Simulation summary

| compound | case | method | remark | result |
|---|---|---|---|---|
| clean Ge(100)-p(2×2) with buckled dimers | Zr atom (in C6H18N3Zr; bonded to 3 N, and to 2 Ge of the surface) of the adsorbed product of the step Zr(NMe2)4 → Zr(NMe2)3* + NMe2*, adsorbed at an areal density of 0.78/nm² | r2SCAN on r2SCAN+rVV10 geometries | the product may have lower forms; less sure, as electrons probably drifted into a level that the hole pulls down | Bader charge of Zr (with the core hole, counting its charge) 1.84 e; adsorbate's gain of Bader electrons with the core hole (which overstates the charge transfer) 0.65 |
| GeSe₂ in non-crystalline form | reaction Ge-Se + HCl → Ge-Cl + H-Se of one molecule with one Ge-Se bond, with the unreacted molecule near a typical 2.36 Å bond between the Ge to be attacked (4 Se neighbors) and the leaving Se (2 Ge neighbors, bond angle 102°) | r2SCAN+rVV10 | a learned potential made the glass | distance from the attacked Ge to the leaving Se 2.38 Å; distance from the attacked Ge to the molecule's Cl 3.42 Å; distance from the molecule's Cl to the transferred H 1.35 Å; distance from the leaving Se to the transferred H 3.31 Å |
| low-cristobalite SiO₂(101) carrying 4.9 single silanol (≡Si–OH) sites per nm² | etch step (*O)SiF3 + HF(g) + NH3(g) → *OH + NH3(g) + SiF4(g) (HF breaking the last Si-O back bond, with NH3 as the proton's relay), periodic slab with a lateral area of 1.63 nm² | HSE06-D3(BJ)//r2SCAN+rVV10 with a ωB97M-V cluster correction | r2SCAN+rVV10 missed its lab check on barriers; a barrierless path may exist; a higher saddle may lie on the way; a lower path may exist; a proton is already shared or passed in the adsorbed state; the saddle covers only a later part of the step | activation barrier (from the adsorbed state) 0.76 eV; overall barrier (largest rise from any state to a later one, desorption included) 1.84 eV |
| bare rutile GeO₂(110) | ordered monolayer of the phosphonic acid C8H19O3P (R-PO(OH)2 → RPO3H* + H*, R = octyl, H* on a surface anion), Γ = 4.2 molecules nm⁻², 3/cell | optB88-vdW on rev-vdW-DF2 geometries | not checked against measurements; sensitive to the slab's thickness; not every molecule is bonded to the surface; a proton has passed between the heads, so the equation gives their average form | reaction energy per molecule (from the uncoated surface and the gas, negative if favourable) -3.34 eV |